DFT results

Co1 Ru1 (#123) by AM05 (remark: doubtful: it includes the strain energy of another functional's geometry) => enthalpy of mixing ΔH_mix with respect to pure Fm3̄m cobalt and Fm3̄m ruthenium 75.56 meV per atom